Calculated properties

DFT-r2SCAN run on L12 NbZn3 (Pm-3m) finished: phonon energy below which half of the resistivity at 77 K lies = 16 meV
DFT-r2SCAN run on rhombohedral ordered W0.25Mo0.75 (R-3m) finished: phonon energy below which half of the resistivity at 77 K lies = 22 meV
DFT-r2SCAN run on tetragonal In8La2Rh (P4/mmm) finished: phonon energy below which half of the resistivity at 77 K lies = 9.4 meV
DFT-r2SCAN run on rhombohedral Al7Au3Tm (R-3c) finished: phonon energy below which half of the resistivity at 77 K lies = 11 meV
DFT-r2SCAN run on tetragonal InLa2Ni2 (P4/mbm) finished: phonon energy below which half of the resistivity at 77 K lies = 7.8 meV
PBEsol with spin–orbit coupling run on orthorhombic LaSn (Cmcm) finished: phonon energy below which half of the resistivity at 77 K lies = 10 meV
DFT-r2SCAN run on orthorhombic IrSiZr (Pnma) finished: phonon energy below which half of the resistivity at 77 K lies = 13 meV
DFT-r2SCAN run on orthorhombic In2LaPd (Cmcm) finished: phonon energy below which half of the resistivity at 77 K lies = 8.5 meV
DFT-r2SCAN run on cubic CHf4N3 (Pm-3m) finished: phonon energy below which half of the resistivity at 77 K lies = 14 meV
DFT-r2SCAN run on rhombohedral LaRh3 (R-3m) finished: phonon energy below which half of the resistivity at 77 K lies = 5.6 meV
DFT-r2SCAN run on orthorhombic Er3Ga8Ir3 (Immm) finished: phonon energy below which half of the resistivity at 77 K lies = 11 meV
DFT-r2SCAN run on cubic SnTa3 (Pm-3n) finished: phonon energy below which half of the resistivity at 77 K lies = 9.2 meV
DFT-r2SCAN run on hexagonal BNaPt3 (P6/mmm) finished: phonon energy below which half of the resistivity at 77 K lies = 10 meV
DFT-r2SCAN run on orthorhombic B6V5 (Cmmm) finished: phonon energy below which half of the resistivity at 77 K lies = 35 meV
DFT-r2SCAN run on rhombohedral C3Ta4 (R3m) finished: phonon energy below which half of the resistivity at 77 K lies = 16 meV
DFT-r2SCAN run on CGaTi2 MAX phase finished: phonon energy below which half of the resistivity at 77 K lies = 13 meV
PBEsol with spin–orbit coupling run on orthorhombic Ca2MgPt2 (Immm) finished: phonon energy below which half of the resistivity at 77 K lies = 10 meV
PBEsol with spin–orbit coupling run on tetragonal Al6AuCuY2 (P4mm) finished: phonon energy below which half of the resistivity at 77 K lies = 11 meV
DFT-r2SCAN run on Ta3CoAl2C (Fd-3m) finished: phonon energy below which half of the resistivity at 77 K lies = 15 meV
DFT-r2SCAN run on Ir2NbAl (P4/mmm) finished: phonon energy below which half of the resistivity at 77 K lies = 12 meV
DFT-r2SCAN run on rhombohedral CNTi2 (R-3m) finished: phonon energy below which half of the resistivity at 77 K lies = 27 meV
DFT-r2SCAN run on tetragonal CuGe2PdSr (I-4m2) finished: phonon energy below which half of the resistivity at 77 K lies = 7.8 meV
DFT-r2SCAN run on paolovite (Pd2Sn) finished: phonon energy below which half of the resistivity at 77 K lies = 8.2 meV
DFT-r2SCAN run on Ca2Ni2Zn3 (C2/m) finished: phonon energy below which half of the resistivity at 77 K lies = 13 meV
DFT-r2SCAN run on tetragonal AlNbNi6 (P4/mmm) finished: phonon energy below which half of the resistivity at 77 K lies = 19 meV
PBEsol with spin–orbit coupling run on hexagonal CoP2W (P63/mmc) finished: phonon energy below which half of the resistivity at 77 K lies = 14 meV
DFT-r2SCAN run on tetragonal Ag3CuTi8 (P4/mmm) finished: phonon energy below which half of the resistivity at 77 K lies = 12 meV
PBEsol with spin–orbit coupling run on Ca2NiPt2 (Immm) finished: phonon energy below which half of the resistivity at 77 K lies = 11 meV
DFT-r2SCAN run on cubic NPd2Zr4 (Fd-3m) finished: phonon energy below which half of the resistivity at 77 K lies = 9.8 meV
PBEsol with spin–orbit coupling run on Co3SnGe2 (P6/mmm) finished: phonon energy below which half of the resistivity at 77 K lies = 14 meV
DFT-r2SCAN run on cubic Mg6NSi2 (Fm-3m) finished: phonon energy below which half of the resistivity at 77 K lies = 21 meV
DFT-r2SCAN run on orthorhombic Mg2PtSr (Cmcm) finished: phonon energy below which half of the resistivity at 77 K lies = 9.0 meV